Q: What does HSE06+D3(BJ) give for the oxygen vacancy with an added chlorine atom near the interface of amorphous Al2O3 deposited on monolayer MoS2 (1.5 Å deep in a-Al2O3, measured from interface 1) (remark: one site in one model; includes a wider rearrangement of the stack; a lower structure may be missing; not checked against measurements)?
A: The binding energy (positive if bound) relative to a free Cl atom (Fermi level at the VBM of monolayer MoS2) is 2.22 eV, the binding energy (positive if bound) relative to a free Cl atom (Fermi level at mid-gap of monolayer MoS2) is 3.28 eV and the binding energy (positive if bound) relative to a free Cl atom (Fermi level at the CBM of monolayer MoS2) is 4.34 eV.

Task: estimate the HISS result for a Si dangling bond (backed by one Ge, one O and one Si) with added Cl near the interface of HfO2/SiO2 on Si0.5Ge0.5(001) strained to Si (0.4 Å into the Si0.5Ge0.5 from interface 4, the lower (001) face of Si0.5Ge0.5 against SiO2) (remark: one site in one model; the site was built around H, so may be tight; a lower structure may be missing; not checked against measurements).
Answer: binding energy (positive if bound) relative to a free Cl atom (charge 0 before and after) 4.41 eV, binding energy (positive if bound) relative to a free Cl atom (Fermi level at the VBM of Si0.5Ge0.5) 4.41 eV, binding energy (positive if bound) relative to a free Cl atom (Fermi level at mid-gap of Si0.5Ge0.5) 4.41 eV and binding energy (positive if bound) relative to a free Cl atom (Fermi level at the CBM of Si0.5Ge0.5) 4.26 eV

Q: What does hybrid DFT (HSE06) give for an N vacancy with added Cl near the interface of SiO2 on the polar faces of GaN (1.3 Å into the GaN from interface 1, the Ga face, (0001), of GaN against SiO2) (remark: one site in one model; the defect moves or rebonds away from this site; includes a wider rearrangement of the stack; not checked against measurements)?
A: The binding energy (positive if bound) relative to a free Cl atom (charge 0 before and after) is 2.12 eV and the binding energy (positive if bound) relative to a free Cl atom (Fermi level at the CBM of GaN) is 1.93 eV.

Task: estimate the hybrid DFT (HSE06) result for an N vacancy with added Cl near the interface of Al2O3 on Al0.25Ga0.75N(0001) (1.5 Å into the Al0.25Ga0.75N from interface 1, the Ga face, (0001), of Al0.25Ga0.75N against Al2O3) (remark: one site in one model; the defect moves or rebonds away from this site; not checked against measurements).
Answer: binding energy (positive if bound) relative to a free Cl atom (charge +2 before and after) 2.21 eV, binding energy (positive if bound) relative to a free Cl atom (charge +1 before and after) 0.29 eV, binding energy (positive if bound) relative to a free Cl atom (Fermi level at mid-gap of Al0.25Ga0.75N) 1.92 eV and binding energy (positive if bound) relative to a free Cl atom (Fermi level at the CBM of Al0.25Ga0.75N) 0.70 eV

Q: What does hybrid DFT (HSE06) give for an O vacancy with added Cl near the interface of orthorhombic Hf0.5Zr0.5O2(100) on amorphous SiO2 (0.7 Å into the orthorhombic Hf0.5Zr0.5O2 from interface 1) (remark: one site in one model; a lower state of another sort isn't counted; not checked against measurements)?
A: The binding energy (positive if bound) relative to a free Cl atom (Fermi level at the VBM of orthorhombic Hf0.5Zr0.5O2) is -1.28 eV and the binding energy (positive if bound) relative to a free Cl atom (Fermi level at mid-gap of orthorhombic Hf0.5Zr0.5O2) is 1.50 eV.

Q: What does HISS give for a near-interface O vacancy with incorporated Cl in the HfSiO4/Si(001) stack (depth 0.4 Å into a-HfSiO4 above interface 1, the upper Si(001) face) (remark: one site in one model; not checked against measurements)?
A: The binding energy (positive if bound) relative to a free Cl atom (charge +1 before and after) is 3.19 eV, the binding energy (positive if bound) relative to a free Cl atom (Fermi level at mid-gap of Si) is 2.63 eV and the binding energy (positive if bound) relative to a free Cl atom (Fermi level at the CBM of Si) is 1.93 eV.

Task: estimate the DFT (r2SCAN) result for an oxygen vacancy with Cl added, close to the interface between SiO2 and Si3N4 (0.2 Å deep in a-Si3N4, measured from interface 1) (remark: one site in one model; the defect moves or rebonds away from this site; not checked against measurements).
Answer: binding energy (positive if bound) relative to a free Cl atom (charge +1 before and after) 4.67 eV and binding energy (positive if bound) relative to a free Cl atom (Fermi level at mid-gap of amorphous Si3N4) 2.51 eV